Calculated properties

When tetragonal LiTi<sub>2</sub>Sb<sub>3</sub> (P-4m2) is calculated with DFT (r2SCAN), the density of electronic states g(E) within roughly 0.2 eV on either side of the Fermi level is 0.574 states/eV per atom, the polarization-averaged intraband plasma energy is 2.356 eV, the in-plane Drude plasma frequency is 2.634 eV, the ħω_p,c is 1.667 eV, the product of resistivity and electron mean free path, averaged over directions is 28.44 10⁻¹⁶ Ω m² and the basal-plane ρλ is 24.86 10⁻¹⁶ Ω m².
We ran DFT (PBEsol) on hexagonal Hf<sub>2</sub>CAs (P6<sub>3</sub>/mmc) and found that its density of electronic states g(E) within roughly 0.2 eV on either side of the Fermi level is 0.575 states/eV per atom, its polycrystalline shear modulus in the Voigt-Reuss-Hill approximation is 96.52 GPa, its Young's modulus (Voigt–Reuss–Hill average) is 245.8 GPa, its elastic stiffness constant C<sub>11</sub> is 256.8 GPa, its elastic stiffness constant C<sub>12</sub> is 117.7 GPa and its elastic stiffness constant C<sub>13</sub> is 146.3 GPa.
We ran DFT (r2SCAN) on tetragonal PdPtCo<sub>2</sub> (P4/mmm) and found that its density of electronic states g(E) within roughly 0.2 eV on either side of the Fermi level is 0.753 states/eV per atom, its average v<sub>F</sub> is 3.972 10⁵ m/s, its near-E<sub>F</sub> spin polarization is -62.17 % and its maximum spin magnetic moment on a single atom is 2.215 Bohr magnetons.
We ran BEEF-vdW on orthorhombic Al<sub>7</sub>Ru (Cmmm) and found that its density of electronic states g(E) within roughly 0.2 eV on either side of the Fermi level is 0.483 states/eV per atom.
We ran DFT (r2SCAN) on tetragonal Ta<sub>2</sub>SiP (P4mm) and found that its density of electronic states g(E) within roughly 0.2 eV on either side of the Fermi level is 0.454 states/eV per atom, its average v<sub>F</sub> is 4.710 10⁵ m/s, its polarization-averaged intraband plasma energy is 4.496 eV, its in-plane Drude plasma frequency is 5.121 eV, its ħω_p,c is 2.862 eV and its product of resistivity and electron mean free path, averaged over directions is 13.63 10⁻¹⁶ Ω m².
We ran HSEsol on hexagonal AgYSi (P6<sub>3</sub>mc) and found that its density of electronic states g(E) within roughly 0.2 eV on either side of the Fermi level is 0.107 states/eV per atom.
When orthorhombic Ni<sub>2</sub>Nb (Cmcm) is calculated with DFT (PBEsol), the density of electronic states g(E) within roughly 0.2 eV on either side of the Fermi level is 0.717 states/eV per atom, the polycrystalline shear modulus in the Voigt-Reuss-Hill approximation is 63.15 GPa, the Young's modulus (Voigt–Reuss–Hill average) is 172.7 GPa, the Poisson's ratio from the Hill-averaged bulk and shear moduli is 0.367, the polycrystalline longitudinal elastic wave velocity v<sub>l</sub> is 5.746 km s⁻¹ and the S-wave velocity of the polycrystalline material is 2.634 km s⁻¹.
When AuRhCuZn (F-43m) is calculated with hybrid DFT (HSE06), the density of electronic states g(E) within roughly 0.2 eV on either side of the Fermi level is 0.150 states/eV per atom and the average v<sub>F</sub> is 11.03 10⁵ m/s.
When hexagonal NiNbSi (P-62m) is calculated with DFT (r2SCAN), the density of electronic states g(E) within roughly 0.2 eV on either side of the Fermi level is 0.749 states/eV per atom.
We ran DFT (r2SCAN) on Cr3Si (Fm-3m) (+0.8% uniaxial strain along [001]) (remark: doubtful) and found that its density of electronic states g(E) within roughly 0.2 eV on either side of the Fermi level is 0.649 states/eV per atom, its average v<sub>F</sub> is 2.515 10⁵ m/s, its near-E<sub>F</sub> spin polarization is -99.98 %, its maximum spin magnetic moment on a single atom is 2.115 Bohr magnetons, its ΔE vs. the undeformed cell is 0.479 meV atom⁻¹ and its applied uniaxial stress (σ > 0 for tension) is 1.318 GPa.
When monoclinic PtCa<sub>4</sub> (P2/m) is calculated with HISS, the density of electronic states g(E) within roughly 0.2 eV on either side of the Fermi level is 0.534 states/eV per atom.
When orthorhombic ZnNiRuTi (Pmmm) is calculated with DFT (PBEsol), the density of electronic states g(E) within roughly 0.2 eV on either side of the Fermi level is 0.233 states/eV per atom, the average v<sub>F</sub> is 3.574 10⁵ m/s, the polycrystalline shear modulus in the Voigt-Reuss-Hill approximation is 79.12 GPa, the Young's modulus (Voigt–Reuss–Hill average) is 210.0 GPa, the polarization-averaged intraband plasma energy is 2.548 eV and the product of resistivity and electron mean free path, averaged over directions is 35.72 10⁻¹⁶ Ω m².
We ran DFT (LDA) on hexagonal SnZr<sub>6</sub>Ag (P-6m2) and found that its density of electronic states g(E) within roughly 0.2 eV on either side of the Fermi level is 1.033 states/eV per atom.
When trigonal Bi<sub>2</sub>Au<sub>2</sub>CaBa (P-3m1) (at the lattice parameters of BaCaAu<sub>2</sub>Sb<sub>2</sub>) is calculated with revTPSS, the density of electronic states g(E) within roughly 0.2 eV on either side of the Fermi level is 0.155 states/eV per atom.
We ran SCAN on tetragonal Al<sub>3</sub>Rh<sub>2</sub>W (P4/mmm) and found that its density of electronic states g(E) within roughly 0.2 eV on either side of the Fermi level is 0.553 states/eV per atom.
When orthorhombic MoWSiN (Pmm2) is calculated with DFT (LDA), the density of electronic states g(E) within roughly 0.2 eV on either side of the Fermi level is 0.405 states/eV per atom and the average v<sub>F</sub> is 3.756 10⁵ m/s.
When trigonal Al<sub>2</sub>Ga<sub>2</sub>N<sub>3</sub>P (P3m1) is calculated with HSE12s, the density of electronic states g(E) within roughly 0.2 eV on either side of the Fermi level is 0.022 states/eV per atom.
When hexagonal ZnHf<sub>4</sub>C<sub>2</sub>S (P-6m2) (at the lattice parameters of Hf<sub>4</sub>ZnN<sub>2</sub>S) is calculated with MS-PBEl, the density of electronic states g(E) within roughly 0.2 eV on either side of the Fermi level is 0.504 states/eV per atom.
When cubic CoIr<sub>3</sub> (Pm-3m) (at the lattice parameters of Ir<sub>3</sub>Rh) is calculated with DFT (PBEsol), the density of electronic states g(E) within roughly 0.2 eV on either side of the Fermi level is 1.557 states/eV per atom, the maximum spin magnetic moment on a single atom is 0.000 Bohr magnetons, the polarization-averaged intraband plasma energy is 8.114 eV and the product of resistivity and electron mean free path, averaged over directions is 4.017 10⁻¹⁶ Ω m².
When tetragonal PdZrHg (P4/nmm) is calculated with optB88-vdW, the density of electronic states g(E) within roughly 0.2 eV on either side of the Fermi level is 0.514 states/eV per atom.
When rhombohedral Au<sub>3</sub>Pt<sub>2</sub> (R-3m) (biaxially strained by -2% in the (0001) plane) is calculated with r2SCAN+rVV10, the density of electronic states g(E) within roughly 0.2 eV on either side of the Fermi level is 0.413 states/eV per atom.
When orthorhombic Al<sub>4</sub>Ni<sub>2</sub>TaTi (Pmm2) (uniaxially strained by -1% along [001]) is calculated with HSE03+SOC, the density of electronic states g(E) within roughly 0.2 eV on either side of the Fermi level is 0.461 states/eV per atom, the ΔE vs. the undeformed cell is 0.893 meV atom⁻¹ and the applied uniaxial stress (σ > 0 for tension) is -2.034 GPa.
When hexagonal Zn<sub>3</sub>Pd<sub>2</sub>Mg (P6/mmm) is calculated with mBEEF, the density of electronic states g(E) within roughly 0.2 eV on either side of the Fermi level is 0.300 states/eV per atom.
When orthorhombic InZn<sub>3</sub>Zr<sub>2</sub> (Pmm2) is calculated with SG4, the density of electronic states g(E) within roughly 0.2 eV on either side of the Fermi level is 0.536 states/eV per atom.